Computed values

- zinc-blende GaAs (F-43m), Ti on Ga's site, charge -1, spin 1, about Td symmetry, nucleus: As with 3 Ga at 2.42 to 2.43 Å and 1 Ti at 2.54 Å, 2.54 Å from the atom with the most spin, mean of 4 alike: r²SCAN on HSE06 geometries eQV_zz/h at the ⁷⁵As nucleus -116 MHz, Voronoi spin population of the atom 0.013 electrons